Computed values

We ran TASK on substitutional N on an O site with added H near the amorphous Al₂O₃/amorphous In₃GaZn₂O₈ interface (6.9 Å from interface 1 on the amorphous In₃GaZn₂O₈ side) (remark: one site in one model; a metastable level in HSE06; the glass itself may hold the carrier; the same calculation in HSE06 missed its lab check) and found that its (+1/0) charge transition level above the a-In₃GaZn₂O₈ VBM is 0.12 eV.

We ran HSE06 hybrid DFT on near-interfacial V_O defect with one N atom added, a-HfO₂ on a-In₃GaZn₂O₈ (0.5 Å from interface 1 on the amorphous In₃GaZn₂O₈ side) (remark: one site in one model; a metastable level; the glass itself may hold the carrier; the passivant doesn't stay bonded at the defect; the defect moves or rebonds away from this site; includes a wider rearrangement of the stack; its depth differs with its charge; this method missed its lab check) and found that its (+4/+3) charge transition level above the a-In₃GaZn₂O₈ VBM is 1.47 eV.